Task: estimate the HSE06 hybrid DFT result for rhombohedral indium tantalum selenide InTa4Se8 (space group R3m, No. 160).
Answer: computed E_gap 0.74 eV

Task: estimate the r2SCAN meta-GGA result for 6H-BaGeO3 (space group P6_3/mmc, No. 194).
Answer: bulk modulus 156 GPa

Q: What does r2SCAN meta-GGA give for a neutral O-site vacancy in double perovskite Ca2AlNbO6 (O-rich)?
A: The E_form is 6.89 eV.

Q: What does HSE06 without spin-orbit coupling, averaged at 300 K, over all directions give for orthorhombic indium aluminum arsenide InAl2As3 (space group Cmc2_1, No. 36) (carriers: holes)?
A: The ⟨m_h*⟩ (HSE06 w/o SOC) is 0.71 m₀.

Q: What does r2SCAN meta-GGA give for tetragonal CuMg4Zn12Be2AlTe20 (space group I-4, No. 82)?
A: The D_calc is 5.10 g/cm^3, the E_compound − E_competing phases is 24 meV/atom and the crystal binding energy relative to isolated atoms is 2.74 eV per atom.

Task: estimate the r2SCAN meta-GGA result for rhombohedral copper titanium sulfide CuTi3S6 (space group R3m, No. 160).
Answer: D_calc 3.56 g/cm^3, E_compound − E_competing phases 81 meV/atom, crystal binding energy relative to isolated atoms 4.89 eV per atom and Fermi-level density of states 0.31 per eV per atom

Task: estimate the r2SCAN meta-GGA result for Sr2Hf3N5 (space group R-3m).
Answer: surface energy for the energetically favored orientation and termination 1.09 J/m2 and work function of the most stable termination of the lowest-energy surface 3.26 eV

Task: estimate the r2SCAN meta-GGA result for monoclinic niobium oxide Nb2O5 (space group P2_1/c, No. 14).
Answer: Wulff-averaged surface energy 0.73 J/m2, area fraction of the dominant facet family in the Wulff shape 45 %, equilibrium morphology flatness 1.1, degree of elongation of the equilibrium particle shape 1.04, sphericity of the equilibrium crystal shape 0.85 and formation energy at a particle size of 5 nm -2.770 eV per atom

Q: What does r2SCAN meta-GGA give for the (331) surface of cubic intermetallic PaCo2Al (space group Fm-3m, No. 225)?
A: The surface energy is 1.47 J/m2.

Q: What does r2SCAN meta-GGA give for Zr8Ga3C6 (space group P2/m)?
A: The volume is 14.6 Å³/atom.

Q: What does r2SCAN meta-GGA give for orthorhombic intermetallic ZrNiAu2 (space group Pmmn, No. 59)?
A: The computed E_gap is 0.00 eV.

Q: What does r2SCAN meta-GGA give for BeRh2S4 (space group Fd-3m)?
A: The volume is 16.2 Å³/atom.

Task: estimate the r2SCANh result for cubic thorium nickel antimonide Th3Ni3Sb4 (space group I-43d, No. 220).
Answer: computed E_gap 1.22 eV

Task: estimate the HSE06 hybrid DFT result for tetragonal Zn2GeSiN4 (space group I-4, No. 82).
Answer: computed E_gap 3.98 eV

Q: What does r2SCAN meta-GGA give for tetragonal ordered Sn0.25Ge0.5Si0.25 (space group I-42d, No. 122)?
A: The D_calc is 4.92 g/cm^3, the E_compound − E_competing phases is 38 meV/atom and the crystal binding energy relative to isolated atoms is 3.88 eV per atom.

Q: What does HSE06 hybrid DFT give for tetragonal magnesium indium selenide MgIn2Se4 (space group I-4, No. 82)?
A: The computed minimum vertical gap between the valence and conduction bands is 2.30 eV and the bandgap calculated with spin–orbit coupling (SOC) is 2.16 eV.